Calculated properties

| Compound | Symmetry | System | Functional | Remark | Result |
|---|---|---|---|---|---|
| the aqueous cleavage of the Ge-Ge bond of Ge(OH)2F-GeH3 (a cluster model of germanium) by water | - | 3 further explicit waters, in pure water, associative path | LC-ωPBE-D3(BJ)/SMD//B3LYP-D4 | this method missed its lab check; ωB97M-V's barriers for Ge and SiGe are far above those from measured etch rates | Gibbs free energy barrier at 25 °C (largest rise from the reactants or any preceding minimum) 175.2 kJ/mol; decadic logarithm of the Eyring–Polanyi rate per bond in s⁻¹ at 25 °C in neat water -17.9 |
| 1.3 nm⁻² HCl adsorbed on β-Si3N4(0001) with 6.0 nm⁻² OH and 6.0 nm⁻² NH | - | lateral cell area of 1.50 nm² | r2SCAN+rVV10 | a rebuilt layer, which a real surface needn't reach; the starting surface has a lower form | Q_Bader (mean, before modification) of surface N that ends up bonded to 1 added H -2.42 e; mean Bader charge of surface N bonded to 1 added H, after modification -2.02 e; pre-modification average N–Si back-bond distance (bonds that remain unbroken) at surface N sites that bind 1 added H 1.729 angstrom; mean interatomic distance along intact N–Si back bonds in the modified surface, for surface N binding 1 added H 1.706 angstrom |
| sinoite (disilicon dinitride oxide) | - | nickel-on-silicon substitution, charge -1, spin 3/2, about C1 symmetry, nucleus: Si with 1 O at 1.63 Å and 3 N at 1.68 to 1.73 Å, 3.0 Å from the atom with the most spin | hybrid DFT (HSE06) | - | N↑ − N↓ in the atom's Voronoi cell 0.008 electrons; p-orbital spin population in the atom's PAW sphere 0.001 electrons; d-orbital spin population in the atom's PAW sphere 0.004 electrons |
| an N vacancy with added 2 H near the interface of Al2SiO5 on GaN(0001) | - | 1.5 Å into the GaN from interface 1, the Ga face, (0001), of GaN against Al2SiO5 | hybrid DFT (HSE06) | one site in one model; its depth differs with its charge | net spin moment, q = +1 0.00 Bohr magnetons |
| interstitial H at the (10-12) twin boundary in WC-type TaN | - | one solute atom per 0.69 nm² | RPBE | not checked against measurements | change in Griffith work of interfacial separation per solute atom (Rice-Wang, negative if embrittling), solute kept at the site where cleavage finds it -0.70 eV |
| surface step SiClN(CH3)2* → N(CH3)2* + SiCl* on molybdenum/silicon-terminated tetragonal MoSi2(110) | - | - | harmonic transition-state theory on RPBE//rev-vdW-DF2 | - | log10(kf/s⁻¹) at 200 °C 4.2; log10(kf/s⁻¹) at 300 °C 5.8; log10(kf/s⁻¹) at 400 °C 7.0; log10 of the site-normalized backward rate constant in s⁻¹ at unit coverages, 300 °C 5.4 |
| O at an interstitial site in low-density amorphous InGaZnO4, ρ = 5.53 g cm⁻³ | - | averaged over sites, Fermi level at EC, chemical potential from ½O2 | DFT (r2SCAN) | a learned potential made the glass; not checked against measurements, and a related check on crystals missed | ΔEf (charge -2) -1.22 eV |
| alpha-gallia | R-3c, no. 167 | potassium-on-gallium substitution | hybrid DFT (HSE06) | - | closest potassium–oxygen distance, charge state +1 2.29 angstrom; displacement of K from the lattice site in charge state +1 0.51 angstrom; closest potassium–oxygen distance, charge state 0 2.26 angstrom; displacement of K from the lattice site in charge state 0 0.51 angstrom; closest potassium–oxygen distance, charge state -1 2.23 angstrom; displacement of K from the lattice site in charge state -1 0.49 angstrom |
| CH3C/Ir(100) | - | simulation cell of 1.19 nm² in the surface plane | optB88-vdW//rev-vdW-DF2 | the surface itself rearranges; a forced packing, past saturation | average formation energy per adsorbate with respect to CH4 and H2 gases, 13.4 adsorbates/nm² 2.61 eV |
| amorphous In-Zn oxide (In:Zn = 1:2) | - | O atom (bonded to 2 In and 2 Zn; 3.29 Å from the defect) at an O vacancy holding two H (charge +2; as one H on metal and a hydroxyl; the missing O was bonded to 1 In and 3 Zn; nearest metals Zn at 1.9 Å, Zn at 2.0 Å, In at 2.2 Å, Zn at 2.2 Å and Zn at 2.8 Å) | HSE06 on r2SCAN geometries | such values missed their lab check; a learned potential made the glass | ¹⁷O quadrupole coupling C_Q (eQV_zz/h) 3.19 MHz |
| the gas-phase dissociative ionization e⁻ + ZrPh(OMe)3 → Zr(OMe)3⁺ + Ph + 2 e⁻ | - | - | PBE0-D3(BJ)//ωB97X-D3(BJ) | not checked against measurements | thermodynamic threshold energy at 0 K 9.27 eV |
| hydroxylated α-Al2O3(0001) slab carrying 15.3 bridging OH groups per square nanometer of surface | - | Ti atom (bonded to 4 O, and to O of the surface) of intact adsorbed Ti(OMe)4, θ = 0.73 nm⁻² | r2SCAN on r2SCAN+rVV10 geometries | - | Bader effective charge of titanium in the ground state 2.27 e |
| amorphous In2O3 | - | O atom (bonded to 4 In; 2.98 Å from the defect) at an O vacancy holding two H (charge 0; as two H on metals; the missing O was bonded to 3 In; nearest metals In at 2.2 Å, In at 2.3 Å, In at 2.4 Å, In at 3.2 Å and In at 3.2 Å) | LAK on r2SCAN geometries | such values missed their lab check; a learned potential made the glass | ¹⁷O quadrupole coupling C_Q (eQV_zz/h) 3.37 MHz |
| 4H-SiC(0001), with one H on each top Si atom | - | band of the bend of SiH bonded to three C (8 modes per cell) at the reacting site after the step Si-H* + Hf(NMe2)4 → Si-Hf(NMe2)3* + HNMe2, 1.0 nm² cell | rev-vdW-DF2 | not checked against measurements; the product may have lower forms; less sure, as it couples to atoms that were held | infrared intensity per cell for polarization perpendicular to the surface 1.4 km/mol |
| aqueous cleavage of the Si-O bond of Si(C(CH3)3)(CH3)2-OSiH3 (a cluster model of a silylated oxide or low-k film) by HF | - | 1 M etchant, +3 explicit H2O, direct reaction, no adduct formed | ωB97M-V/SMD//B3LYP-D4 | this method missed its lab check | G(reactant complex) − G(separated reactants) at 25 °C 25.5 kJ/mol; Gibbs free energy of the transition state (Si–F formation, Si–O cleavage, 4 H transfers) relative to the separated reactants at 25 °C 118.4 kJ/mol; Gibbs free energy of the product complex relative to the separated reactants at 25 °C 11.5 kJ/mol |
| cubic copper | Fm-3m, no. 225 | adsorbed Si* on the (111) facet, non-reconstructed (332) vicinal, 11.7 Å terraces separated by close-packed type-B steps with triangular microfacets, Si at 7.6 Å intervals along the step, each binding 1 step-bottom, 2 step-edge and 2 terrace Cu | DFT (PBEsol) | - | z − z(unrelaxed step edge) -0.25 angstrom; in-plane offset Δx from the unrelaxed step edge in the step-down direction 1.97 angstrom; closest Si-Cu contact 2.33 angstrom |
| a regular Si-O bond near the interface of SiO2 on Si0.75Ge0.25(001) strained to Si | - | 0.6 Å into the Si0.75Ge0.25 from interface 1, total charge 0, reaction: Si-O + NH3 → Si-NH2 + H-O | r2SCAN + transition-state theory with a kT/h prefactor | one path at one site in one model; the bonds that change differ from those named; not checked against measurements | log10(k_forward [s⁻¹]), ZPE included, at 125 °C -8.5; log10(k_forward [s⁻¹]), ZPE included, at 400 °C 0.5 |
| orthorhombic zirconium oxide | Pca21, no. 29 | lithium-on-zirconium substitution | DD-RSH-CAM | a charge may not be stable; a further charge may be stable | highest stable charge state 2 e |
| F-terminated m-HfO2(-111) (18.3 F nm⁻²) | - | reaction Hf(acnac)2* + F* + Hacnac(g) → Hf(acnac)3* + HF(g) (acnac = 4-iminopent-2-en-2-olate) at a top Hf atom (originally bonded to 6 F; already out on the surface, 6.3 Å from its lattice site), rebuilt surface structure, A_cell = 1.31 nm² | RPBE//r2SCAN+rVV10 | not checked against measurements; crowded by its periodic images; includes a rearrangement of the surface; the surface has many rebuilt forms, and lower ones may exist; the surface is metastable, as it has a lower form | reaction energy of ligand uptake 1.88 eV |
| thermal ALD growth of Ti5Si3 on Si,Ti-terminated Ti5Si3 (0001) with Ti(CH3CH(CH3)O)4 as the first reactant and Si3H8 as the second | - | doses: 10 Pa for 2 s then 100 Pa for 10 s, with 5 s purges | a mean-field microkinetic model on r2SCAN+rVV10//rev-vdW-DF2 (worse than guessing on published processes) | this model missed its lab check; the model has no sink for the precursor's carbon, so any that stays limits growth; no growth of Ti5Si3, with solid Ti2O3 favoured; that may be false, as this functional puts deposition too far uphill | net number of Si atoms deposited per unit area per cycle at 100 °C 0.00 atoms/nm²; net number of Ti atoms deposited per unit area per cycle at 100 °C 0.00 atoms/nm² |
| N diffusion along the bcc Mo Σ5[001](210) STGB | - | - | DFT (r2SCAN) | this method missed its lab check; may depend on the cell's width | migration activation energy Em of the N interstitial along [001] 0.95 eV |
| W(NtBu)2(NMe2)2 adsorbed on Ge(100)-(2×1), with one OH and one H on each dimer, and every OH on the same side of the row | - | non-dissociative adsorption, θ = 0.39 nm⁻² | r2SCAN+rVV10 | - | slab deformation energy 0.15 eV; molecular deformation energy on adsorption 0.08 eV; E_int between the deformed adsorbate and surface -1.17 eV; non-local van der Waals contribution to the adsorption energy -0.64 eV |
| hexagonal zirconium | P63/mmc, no. 194 | niobium at a substitutional site | DFT (r2SCAN) | not checked against measurements | dissolution energy of Nb, referenced to bulk Nb 0.68 eV |
| GaN | P63mc | H on N's site at the threading edge (a-type) dislocation, Burgers vector 1/3⟨11-20⟩, line along [0001], glide plane (1-100), core structure: 8 ring, one defect per 10.4 Å of line | HSE06 on r2SCAN geometries | not checked against measurements | Fermi level above the bulk VBM at which the defect in the bulk changes between charge states +2 and 0 2.28 eV |
| HCl on Al-terminated theta-phase CuAl2(001) with a preadsorbed hydrogen density of 19.2 × 10¹⁴ atoms/cm² | - | simulation cell of 1.46 nm² in the surface plane | rev-vdW-DF2 | this method missed its lab check on clean surfaces; an adsorbed state may be short-lived | adsorption energy difference from the bare surface (positive if weaker) 0.07 eV |
| amorphous indium silicon zinc oxide (In:Si:Zn = 3:1:2 in atomic ratio) with interstitial hydrogen | - | number of atoms: 145, sample index: 1 | DD-PBE0 + transition-state theory with r2SCAN prefactors | a learned potential made the glass; the activation energy is too high, to judge by measurements on In-Ga-Zn oxides | log₁₀(D / cm² s⁻¹) in charge state +1 at 100 °C -18.8; log₁₀(D / cm² s⁻¹) in charge state +1 at 200 °C -15.1; log₁₀(D / cm² s⁻¹) in charge state +1 at 300 °C -12.7; log₁₀(D / cm² s⁻¹) in charge state +1 at 400 °C -11.0 |
| single He atom inserted into amorphous WSi2 | - | in one cell, at the most stable site, with nearby atoms Si 2.55, Si 2.64, Si 2.68, Si 2.69, Si 2.71, Si 2.73, Si 2.75, W 2.96, W 3.39, W 3.41, W 3.44, W 3.45, W 3.55, W 3.61, W 3.76 Å away | DFT (r2SCAN) | a most stable site has a host atom moved to another place, and a lower one may have been missed; a learned potential made the glass | lowest of the three normal-mode frequencies of helium in a rigid host 330 cm⁻¹; middle of the three He normal-mode frequencies in a rigid host 427 cm⁻¹; He vibrational frequency (frozen host, highest of three modes) 455 cm⁻¹ |
| cubic IrAl | Pm-3m, no. 221 | nitrogen atoms inserted at random interstitial positions, concentration of 11.8 per 100 lattice sites, initially placed at the site identified by a DFT search, no lattice vibrations, isotropic average | r2SCAN + Kubo-Greenwood on PBEsol geometries | not checked against measurements; spin-orbit coupling, which is left out, would probably raise it; the interstitials may not be on their most stable site; another site could change it twofold or more; many interstitials left their starting site; not fully relaxed | ρ_res 195 micro-ohm cm; residual electrical resistivity normalized by defect concentration 17 μΩ cm per % of sites |
| amorphous In-Ga-Zn oxide (In:Ga:Zn = 1:3:2) | - | Zn atom (bonded to 4 O; 3.75 Å from the defect) at interstitial H (charge +1; as a hydroxyl; nearest metals Ga at 2.3 Å, Ga at 2.4 Å, Zn at 2.5 Å, Zn at 2.9 Å and Ga at 3.1 Å) | LAK on r2SCAN geometries | such values missed their lab check; a learned potential made the glass; includes a lasting rearrangement of the glass | ⁶⁷Zn quadrupole coupling constant (C_Q) 12.3 MHz |
| aqueous [Fe(CH2N5)2(H2O)4] | - | octahedral, quintet, ligand bound by 2 ring N; ligand, in any protonation state: 5-aminotetrazolate | ωB97M-V/SMD//B3LYP-D4 with no outer waters | - | ε_HOMO -8.544 eV; energy of the lowest unoccupied molecular orbital (which may be diffuse) 0.670 eV; continuum-model energy of solvation -182.7 kJ/mol; electric dipole moment 9.32 D |
| amorphous In-Ga-Zn-O (In:Ga:Zn = 3:2:1) | - | In atom (bonded to 6 O; 3.62 Å from the defect) (the lower in shift of 2 such) at an O vacancy (charge 0; the missing O was bonded to 2 In and 1 Ga; nearest metals In at 1.7 Å, In at 1.9 Å, Ga at 2.6 Å, Ga at 3.1 Å and Ga at 3.4 Å) | DFT (r2SCAN) | not checked against measurements; a learned potential made the glass; with the core hole its sign may differ | initial-state In 1s core-level binding energy shift relative to the In average in the defect-free film -0.62 eV; ΔEB(In 1s, initial state) with respect to the same site in the defect-free cell -0.22 eV |
| zinc blende ZnS with Cd on 50% of the cation sites | - | stress-free, one quasi-random Zn24Cd24S48 cell | HSE06 on r2SCAN+rVV10 geometries | not checked against measurements | energy relative to the wurtzite-type (B4) structure -1.5 meV per formula unit |